Cu2 O2 Pb1 in C2/c, biaxially strained by -0.75% in the (010) plane
functional: r²SCAN
elastic strain energy: 0.558 meV/atom
average in-plane normal stress (+ tensile, − compressive): -0.681 GPa

Ba1 In1 Sc1 Si2 in Cmmm, biaxially strained by -1.2% in the (001) plane
functional: GGA-PBE
cell parameter a: 10.85 Å
lattice constant b: 11.91 Å
lattice constant c: 3.866 Å
ρ_calc: 4.699 g cm⁻³
average distance from each atom to its closest neighbor: 2.776 Å
shortest bond length from Sc to its first coordination sphere: 2.767 Å